DFT results

1. orthorhombic Al5Ru6Mo [Immm]: r²SCAN modulus of rigidity (G) 123 GPa, Young's modulus (Y) 314 GPa, Poisson's ratio ν 0.28, ρ 8.57 g/cm³, bulk modulus of elasticity 236 GPa, elastic anisotropy index Aᵁ 0.00
2. monoclinic InPdBa [C2/m]: r²SCAN modulus of rigidity (G) 16.2 GPa, Young's modulus (Y) 41.6 GPa, Poisson's ratio ν 0.29, ρ 6.74 g/cm³, bulk modulus of elasticity 30.9 GPa, elastic anisotropy index Aᵁ 2.0